Computed values

[PET-OMat-S (machine-learned potential)] AgLi₃Cl₄ [R-3m, no. 166]: formation enthalpy = -1.60 eV atom⁻¹
[DFT-PBEsol] YB₂C₂(101) [P4/mbm, no. 127], 5.8 Å slab: workfunction = 3.51 eV
[PBE+D3(BJ)] ZrTiS2Se2 [P-3m1], neutral Ti vacancy, 24-atom cell, from the pure elements: defect formation energy = 7.23 eV
[DFT-r2SCAN] IrMn₃ [P6₃/mmc, no. 194]: calculated energy band gap = 0.00 eV; vs measured: IrMn3 (L12 (AuCu3 type), Pm-3m): band gap = 0 eV (metallic, no gap)
[PET-OMat-S (machine-learned potential)] FeCo(11-20) [R-3m, no. 166], 8.9 Å slab: surface formation energy = 2.44 J m⁻²
[PET-MAD-S 1.6 (machine-learned potential)] AgNaCs₂F₆ [I4/mmm, no. 139]: formation enthalpy = -2.35 eV atom⁻¹
[DFT-PBEsol] Ge₃Sn [P3m1, no. 156]: DOS within ~0.4 eV of EF = 0.126 states/eV per atom
[DFT (LDA)] MoWNb(010) [Fmm2, no. 42], 11.2 Å slab: calculated energy band gap = 0.00 eV
[PET-MAD-S 1.6 (machine-learned potential)] ω-Zr [P6/mmm], (0001) surface, 8.3 Å film: surface formation energy = 2.25 J m⁻²; vs measured: Zr (α (hcp), P63/mmc): mean surface energy = 1.9 J/m²
[DFT-PBEsol] AgW₂ [Fmmm, no. 69]: volume = 16.0 Å3/atom
[DFT-PBEsol] Hf2NbTi2C5 [Imm2]: DOS within ~0.4 eV of EF = 0.220 states/eV per atom
[DFT-PBE] AgSe, (110)-oriented film, thickness of about 10 Å, with substitution of the outermost Se by Br: workfunction = 5.82 eV
[DFT-PBE] sapphire (Al₂O₃), Si substitutional on Al, site fraction 1/16: calculated widest DOS gap near the Fermi level EF = 4.261 eV, calculated occupied-unoccupied gap = 0.340 eV; vs measured: undoped Al2O3 (sapphire, R-3c): band gap = 9.0 eV
[GFN1-xTB (tight binding)] GeSi₉ [I-4, no. 82], neutral Si-on-Ge antisite, periodic cell with 40 atoms: calculated widest DOS gap near the Fermi level EF = 0.497 eV, calculated occupied-unoccupied gap = 0.497 eV
[DFT-PBE] Nb2WCN2 [P3m1], neutral Nb vacancy (next to 3 C and 3 N), 24-atom cell, from the pure elements: defect formation energy = 4.09 eV
[DFT-PBE] TiHfO₄(110) [Pmc2₁, no. 26], 3.6 Å slab: ionisation energy = 7.32 eV
[DFT-r2SCAN] Li₂SeS [P6₃mc, no. 186]: mass per unit volume = 2.917 g/cm3, average nearest-neighbour interatomic distance = 2.463 Å, length of lattice vector a = 4.073 Å, lattice constant c = 9.897 Å, mean nearest-neighbor distance dNN(S) = 2.290 Å, mean nearest-neighbor distance dNN(Se) = 2.290 Å
[DFT-PBEsol] GaNO₄(100) [I-4, no. 82], 4.5 Å slab: average nearest-neighbour interatomic distance = 1.422 Å, film thickness t from the outermost nuclear positions = 6.564 Å, min. internuclear distance = 1.207 Å
[DFT-PBE] EuAl2Si2 [P-3m1], (11-20) surface, 4.2 Å film: highest spin magnetic moment among all atomic sites = 6.582 μB
[HSE06@PBE] B2NP [P3m1], (11-20) surface, 5.8 Å film: calculated minimum direct energy gap = 1.838 eV
[SevenNet-0 (machine-learned potential)] MgPbSSe [R3m]: bulk elastic modulus = 59 GPa
[PET-MAD-S 1.6 (machine-learned potential)] Hf₂Ta₂CN₃ [P-6m2, no. 187], W substitutional on Hf, site fraction 1/8: ΔE_sub = 3.38 eV
[PET-OMat-S (machine-learned potential)] TeSe [P4/mmm, no. 123]: formation enthalpy = 0.09 eV atom⁻¹
[DFT-HSE06] TaNbAs4 [Cm], (010) surface, 10.1 Å film: calculated energy band gap = 0.00 eV
[DFT-r2SCAN] Ga₄PN₃ [P-43m, no. 215], neutral P-site vacancy, periodic cell with 64 atoms: mean outward NN displacement Δr around the defect = -0.186 Å, largest atomic shift in the host crystal = 0.186 Å
[DFT (LDA)] bcc Au: DOS within ~0.2 eV of EF = 0.282 states/eV per atom, mean magnitude of the group velocity on the Fermi surface = 14.06 10⁵ m/s
[DFT-r2SCAN] 1T-PdTe₂(10-10), 10.6 Å slab (remark: doubtful: it includes the strain energy of another functional's geometry): surface formation energy = 0.36 J m⁻²
[DFT-r2SCAN] Pb₃CuZr₅ [P6₃/mcm, no. 193], Au substitutional on Cu, site fraction 1/4: DOS within ~0.4 eV of EF = 0.722 states/eV per atom
[PET-OMAD-S (machine-learned potential)] IrTiSi₂(010) [Pmc2₁, no. 26], 14.0 Å slab: surface formation energy = 1.57 J m⁻²
[HSE06@PBE] AlGa₅P₆ [P3m1, no. 156]: calculated widest DOS gap near the Fermi level EF = 2.156 eV, calculated occupied-unoccupied gap = 2.156 eV
[DFT-PBE] CdSnSeTe [R3m, no. 160]: length of lattice vector a = 4.323 Å, lattice constant c = 20.90 Å, mass per unit volume = 6.446 g/cm3, average nearest-neighbour interatomic distance = 2.984 Å, min. internuclear distance = 2.889 Å
[WC] RbMo3Te3 [P63/m], Cs substituting for Rb, 1 in 4: calculated occupied-unoccupied gap = 0.000 eV